Computed values

With DFT-PBEsol, we obtain for a substitutional vanadium impurity at the scandium site in Sc$_2$AsSe [P6$_3$/mmc] (1 in every 16 substituted) an average DOS within approximately ±0.4 eV of the Fermi level of 0.415 states/eV per atom, a spin polarisation in the vicinity of the Fermi level of -0.81 %, a total spin magnetic moment of the cell of 1.636 Bohr magnetons and a maximum spin magnetic moment on a single atom of 1.807 Bohr magnetons.